At the DFT (r2SCAN) level, schafarzikite-type MgSb2O4 shows an E_f(V_O) at the surface of 3.46 eV. At the DFT (r2SCAN) level, Cu3Al(104) in P4/nmm, tetragonal shows a workfunction of 4.57 eV. According to DFT (r2SCAN), GdCu4Hg in F-43m, cubic has a ΔH_f of -0.22 eV/atom. At the DFT (r2SCAN) level, PaPt2Al(10-12) in P6_3/mmc, hexagonal shows a workfunction of 3.67 eV.